Computed values

[r2SCAN meta-GGA] Ge5Si10C [No. 156], ε_biax = +2% in the (0001) plane, all other strains zero (remark: doubtful): energy relative to the unstrained cell = 11.10 meV/atom
[MEAM (force field)] MoPd7 [No. 139], -1.5% (100) biaxial strain: energy relative to the unstrained cell = 3.664 meV/atom, mean in-plane stress, positive in tension = -2.760 GPa